Computed values

formula, space group, functional, cell volume per atom [Å³ per atom]
Pa2Ir2Sn intermetallic, "P4/mbm, no. 127", r²SCAN, 21.4